First-principles data

An Au_{Ga} center in cubic gallium arsenide was studied in DFT (r2SCAN) (remark: the spin is unsure), where its unpaired electron number in the q = -1 state equals 1, its unpaired electron number in the q = -2 state equals 0.0 and its on-site magnetic moment of Au in the -1 charge state, integrated over the PAW sphere equals 0.15 Bohr magnetons. Within scalar-relativistic MP2, an isolated Mg⁰–Tc⁰ atom pair (state: lowest found, energy reference: free atoms) (remark: not checked against measurements) is found to have an E_int at R = 0.6 Å of 564.2 eV, an E_int at R = 0.8 Å of 218.3 eV, an E_int at R = 1 Å of 94.69 eV, an E_int at R = 1.1 Å of 62.16 eV, an E_int at R = 1.2 Å of 40.46 eV and an E_int at R = 1.3 Å of 26.78 eV. An O atom (bonded to C and Si; O-C 1.42 Å, O-Si 1.64 Å) of intact adsorbed Si(OEt)4 on HfO2 (amorphous, 6.7 surface OH per nm²) (0.84 nm⁻² coverage) was studied in PBEsol ΔSCF on r2SCAN+rVV10 geometries (remark: not checked against measurements; one small patch, and a learned potential made the glass; a bond of the surface opens), where its O 1s XPS chemical shift with respect to gaseous tetraethyl orthosilicate (O bonded to C and Si) equals -0.83 eV. Within detailed balance with unit sticking on r2SCAN+rVV10//rev-vdW-DF2, Al(acac)(CH3)2 on the Ru(0001) surface (acac: acetylacetonate) (remark: the same calculation in rev-vdW-DF2 missed its lab check on binding energies; a pose with a barely broken bond is lower; some starts fell apart, so it may be short-lived) is found to have a log10 of the thermal desorption rate constant k_des in s⁻¹ at 200 °C of -8.8, a log10 of the thermal desorption rate constant k_des in s⁻¹ at 300 °C of -3.6 and a log10 of the thermal desorption rate constant k_des in s⁻¹ at 400 °C of 0.0. The reaction hexyne → C6H10* (in which its C bonds to the surface's N; hexyne = 3-hexyne) on TiN (100), bare (1.16 nm² supercell) was studied in optB88-vdW//r2SCAN+rVV10 (remark: r2SCAN+rVV10 missed its lab check on barriers), where its transition-state energy relative to the adsorbed state equals 0.91 eV and its transition-state energy relative to the separated reactants equals -0.04 eV. Within PBEsol + Landauer transport, the (21-34) twin boundary of HCP Ti (remark: the same calculation in r2SCAN missed its lab check; its magnetic state is unsure) is found to have a specific resistance for spin-up electrons of 3.93 fΩ m² and an AR_↓ of 3.93 fΩ m². CH2C(CH)O adsorbed on Si-terminated NiSi2(111) was studied in rev-vdW-DF2, where its total net Bader charge summed over the adsorbate atoms equals -2.02 e, its change in work function due to adsorption of one adsorbate per 1.15 nm² equals -0.22 eV and its maximum harmonic vibrational wavenumber of the adsorbate equals 3048 cm⁻¹. An O atom (bonded to 1 In, 1 Ga and 2 Zn; 3.99 Å from the defect) at interstitial H (charge -1; as a hydroxyl; nearest metals Ga at 2.4 Å, Zn at 2.5 Å, Ga at 3.1 Å, Ga at 3.6 Å and Zn at 3.6 Å) in low-density amorphous InGaZnO4 (5.24 g/cm³) was studied in HSE06 on r2SCAN geometries (remark: such values missed their lab check; a learned potential made the glass; it may ionize in a larger cell; metals trap two of the electrons, and in HSE06 such forms are almost never as stable as charge +1; includes a lasting rearrangement of the glass), where its ¹⁷O quadrupolar coupling constant C_Q equals -2.00 MHz. [In(C7H3NO4)(H2O)4]⁺(aq) (pentagonal bipyramidal, singlet, ligand bound by 2 carboxyl O and 1 ring N; ligand, in any protonation state: dipicolinate) was studied in B3LYP-D4/C-PCM with 12 explicit outer waters, where its avg. d(In–O_carboxyl) equals 2.300 Å, its mean length of the bonds between In and the ligand's endocyclic N equals 2.293 Å, its average In–O_w bond distance equals 2.237 Å, its number of hydrogen bonds donated to outer-sphere water molecules equals 8 and its n_HB accepted from outer-shell waters equals 7. Within transition-state theory on optB88-vdW//r2SCAN+rVV10, HfCl4 adsorbed on a full inhibitor layer of pyridine (bound by pyridine → C5H4N* + H*; 3.8 per nm²), less one molecule per cell, on bare C54-TiSi2(001) slab (1.57 nm² supercell) (remark: not checked against measurements; the slab has a lower form; with estimated vibrations) is found to have an Arrhenius E_a for molecular desorption at 250 °C of 0.91 eV, a decadic logarithm of the molecular desorption rate constant in s⁻¹ at 150 °C of 6.7, a decadic logarithm of the molecular desorption rate constant in s⁻¹ at 250 °C of 8.8 and a decadic logarithm of the molecular desorption rate constant in s⁻¹ at 350 °C of 10.2. Randomly placed interstitial N atoms in WSi2 [I4/mmm] (5.8 per 100 lattice sites) was studied in DFT-PBEsol, where its density of states at the Fermi level equals 0.14 states/(eV atom). an isolated Na⁰–Xe⁰ atom pair (lowest electronic state found, classical scattering, repulsive part of the potential, vs. center-of-mass energy) was studied in scalar-relativistic r2SCAN (remark: not checked against measurements; the basis may hold a barely bound electron too tightly), where its momentum transfer cross-section σ_mt at a collision energy of 3000 eV equals 0.526 Å². Within PW6B95-D3(BJ)//ωB97X-D3(BJ), the gas-phase protolysis SnCl2 + HCOOH → Sn(HCOO)Cl + HCl (remark: the same calculation in ωB97M-V missed its lab check on activation energies) is found to have a Δ‡H at 298 K (singlet PES, referenced to separated reactants) of 3.6 kJ/mol. Within ωB97M-V//PBE0-D3(BJ), the gas-phase reaction AsCl3 + HF → AsFCl2 + HCl is found to have a heat of reaction at 298 K (ΔH, negative if exothermic) of -2.0 kJ/mol, a ΔG_rxn at 298 K and 1 bar of -5 kJ/mol, a ΔG_rxn at 500 K and 1 bar of -7 kJ/mol and a ΔG_rxn at 700 K and 1 bar of -9 kJ/mol. Within r2SCAN+rVV10, 4 ML WSe2 with layer sequence (AbA)(BcB)(CaC)(AbA) (bottom-up stacking notation, uppercase anions, clamped-ion calculation with symmetric dual-gate doping and 300 K carriers, vacuum potentials extrapolated to the plane halfway between the outermost atoms and taken as top minus bottom) (remark: this method missed its lab check) is found to have a potential step ΔV at 3×10¹³ cm⁻² electron doping of -17.6 mV. Within DFT (r2SCAN), molybdenum [Im-3m, no. 229] (compression ∥ [100], all other σ_ij = 0) is found to have a minimum Christoffel stiffness over all directions and polarizations (10% strain in compression) of 22.0 GPa. Within LAK on r2SCAN geometries, an O atom (bonded to 2 In and 2 Zn; 3.48 Å from the defect) at an O vacancy holding one H (charge -1; as H on metal; the missing O was bonded to 2 In and 2 Zn; nearest metals Zn at 1.8 Å, In at 2.0 Å, In at 2.3 Å, Zn at 2.4 Å and Zn at 3.3 Å) in amorphous InZnO_x (In/Zn = 1/3) (remark: such values missed their lab check; a learned potential made the glass; it may ionize in a larger cell; metals trap two of the electrons, and in HSE06 such forms are almost never as stable as charge +1) is found to have a ¹⁷O quadrupolar coupling constant C_Q of -3.34 MHz. Within r2SCAN+rVV10, a substrate-free Hf0.5Zr0.5O2 film 8 cation layers thick, cut parallel to the (110) plane of the monoclinic P21/c crystal (alternating planes of hafnium and zirconium, subjected to a biaxial strain of -3%, pristine surfaces) (remark: not checked against measurements) is found to have an ECN of cation layer 7 from the higher-vacuum-level face of 6.6 and an ECN of cation layer 8 from the higher-vacuum-level face of 5.3. A Ga atom (neighbours O at 1.80, 1.83, 1.85 and 1.86 Å; nearest metal Ga at 2.99 Å; 3.25 Å from the defect) at an O vacancy (charge +1; the missing O was bonded to 3 Ga; nearest metals Ga at 1.9 Å, Ga at 2.2 Å, Ga at 2.3 Å, Ga at 3.3 Å and Ga at 3.4 Å) in amorphous form of Ga2O3 was studied in LAK on r2SCAN geometries (remark: a learned potential made the glass; this form is never the stable one in HSE06), where its s contribution to the local spin moment in the PAW sphere equals -0.001 electrons, its α minus β p-electron population in the atom's PAW sphere equals -0.002 electrons and its l = 2 spin population in the atom's PAW augmentation sphere equals 0.000 electrons. The etch step (*Ge)2(*GeCl)GeCl + H2O(g) → (*Ge)2GeCl(OH) + *GeHCl (H2O breaking the Ge-Ge dimer bond) on Ge(100)-(2×1), with one Cl on each dimer atom (1.28 nm² cell) was studied in HSE06-D3(BJ)//r2SCAN+rVV10 with a ωB97M-V cluster correction (remark: r2SCAN+rVV10 missed its lab check on barriers), where its ΔE‡ relative to the adsorbed reactants equals 1.36 eV, its transition-state energy relative to the separated reactants equals 1.01 eV, its reverse barrier equals 0.46 eV and its overall forward barrier (maximum energy rise between any two states in reaction order) equals 1.36 eV. A B_{Al} center in ScAl7N8 [Cm, no. 8] (ordered alloy, Wyckoff position 4b coordinated by 4 N atoms at 1.89 Å on average, using elemental reservoirs) was studied in rev-vdW-DF2 with HSE06 band edges (remark: not checked against measurements), where its defect formation enthalpy with the Fermi energy at midgap equals 2.19 eV and its defect charge state q (E_F at midgap) equals 0.00 e. The reaction O-H* + (O)2SiH(NMe2)* → (O)3SiH* + HNMe2 (later ligand exchange; following O-H* + SiH(NMe2)3 → O-SiH(NMe2)2* + HNMe2 and then O-H* + O-SiH(NMe2)2* → (O)2SiH(NMe2)* + HNMe2; the grafted Si is bonded to two O of the surface) on amorphous SiO2 surface bearing 4.1 OH groups per nm² (1.45 nm² surface cell) was studied in r2SCAN+rVV10 (remark: one patch of a glass that a learned potential made), where its ZPE correction to the barrier equals 0.00 eV. Within rev-vdW-DF2, adsorbed Mo(H2O)(NH) on β-phase Mo2N(001) with a mixed Mo–N termination (remark: this method missed its lab check) is found to have a formation energy ΔE_f with respect to solid molybdenum and gaseous NH3, H2O and H2 of -0.04 eV. The (100) surface of CuAl [C2/m] (outer planes as cut: Al/Al/Cu/AlCu at depths of 0.0/0.3/0.5/1.5 Å, axes: 12.1 × 4.1 × 6.9 Å) was studied in optB88-vdW//rev-vdW-DF2 (remark: not checked against measurements), where its surface energy γ (at mid-range chemical potentials) equals 1.48 J/m^2. the reaction acac* + H2O2* → Hacac* + OOH* on Rh(111) (Hacac: acetylacetone (enol), acac: acetylacetonate) was studied in RPBE//rev-vdW-DF2 (remark: the path may rise further; only an estimate, as no saddle converged), where its activation energy E_a (reference: reactants adsorbed separately) equals 0.06 eV. Vanadium substituting for Si in beta-silicon nitride (lowest formation energy configuration for each q) was studied in DD-r2SCAN (remark: not checked against measurements), where its trace of the relaxation volume tensor for q = +1, E_F at the VBM equals 3.7 Å³, its relaxation volume at charge +1, Fermi level at the bottom of the conduction band equals 5.9 Å³, its strain derivative of the defect formation energy, dE_f/dε, for biaxial tension in the (001) plane, q = +1, E_F at the VBM equals -81 meV/%, its strain derivative of the defect formation energy for uniaxial stress along [100] (tensile strain positive), charge state +1, E_F at the VBM, minimum over defect orientations equals -38 meV/% and its strain coefficient of the formation energy (tension positive) for uniaxial loading along [100] with free lateral relaxation, most positive over orientations, charge +1, Fermi level at E_V equals -15 meV/%. The reaction SiMe2(NMe2)2 → SiC6H18N2(H)* (in which the surface's O-H bond parts, with what it took from the surface in brackets; SiMe2(NMe2)2 = bis(dimethylamino)dimethylsilane) on disordered RuO2 layer on Ru(0001), with 3.8 OH per nm² (a model of ruthenium's native oxide) (1.57 nm² cell) was studied in r2SCAN+rVV10 (remark: not checked against measurements; one patch of a glass that a learned potential made), where its adsorbed-product state energy with respect to the isolated reactants equals -1.72 eV. Within optB88-vdW//rev-vdW-DF2, Si2Cl6* → 2 SiCl3* on Co/Si-terminated CoSi(100) (remark: the same calculation in rev-vdW-DF2 missed its lab check) is found to have a reaction barrier measured from the adsorbed reactant of 0.30 eV and an E_TS − E(gas-phase reactant) of -1.47 eV. Ta(NtBu)(NEt2)3 adsorbed on Si(100)-(2×1), with one Cl on each dimer atom (coverage 0.42 per nm², intact) was studied in RPBE-D3//r2SCAN+rVV10 (remark: not checked against measurements; the gap nearly closes, so it's sensitive to the cell and method), where its adsorption energy E_ads (negative = exothermic) equals -0.66 eV. polar orthorhombic (space group No. 29) HfO2 co-substituted with La (3.12% of cation sites) and Sc (3.12% of cation sites) plus compensating O-site vacancies (1.56% of O sites) (stress-free, one Hf30LaScO63 SQS, homogeneous ferroelectric reversal along the tetragonal-mediated path) was studied in DFT (r2SCAN) (remark: the same calculation in r2SCAN+rVV10 missed its lab check; the tetragonal structure is distorted; real films switch at far lower fields), where its intrinsic coercive field for forward switching, from the steepest slope of the energy path equals 17.9 MV/cm and its intrinsic coercive field for backward switching, from the steepest slope of the energy path equals 13.7 MV/cm. A neutral Ge atom on Si's site in H-covered 4H-SiC(000-1) (0.98 nm² cell) was studied in RPBE//r2SCAN+rVV10 (remark: r2SCAN+rVV10 missed its lab check), where its segregation energy from the sixth atomic layer to the second atomic layer (negative if favourable) equals -0.04 eV and its segregation energy from the sixth atomic layer to the fourth atomic layer (negative if favourable) equals 0.02 eV. Within r2SCAN-D4//ωB97X-D3(BJ), the reaction RuHF2(g) → RuF2(g) + H(g) (remark: not checked against measurements) is found to have a bond dissociation energy D_0 of 2.48 eV.